Computed values

r²SCAN+rVV10 gives ordered Hf0.5Ti2.5N2 (space group C2/m, monoclinic) a bulk modulus of 221 GPa.

HSE06 predicts that Sc3MoN4 (space group I-43m) has a calculated least direct gap of 1.57 eV.

r²SCAN predicts that Zr3Rh7Si4 (space group C2/m) has a bulk modulus of 212 GPa.

r²SCAN+U predicts that CuFeO(PO4) (space group Pnma, orthorhombic) has a density of 4.41 g/cm³ and an energy above competing phases of -14 meV/atom.